First-principles data

According to LDA, ordered CdS0.75Se0.25 [Pm, No. 6] has a hole mass (harmonic mean over directions) of 0.228 m_e.

According to PBE, TiMoN2 [P-6m2, No. 187] (+1.6% isotropic strain within the (0001) plane) has a density of states within about 0.2 eV of the Fermi level of 0.377 states/eV per atom, a mean Fermi velocity of 1.936 10⁵ m/s, an energy relative to the unstrained cell of 10.91 meV/atom and a mean in-plane stress, positive in tension of 10.73 GPa.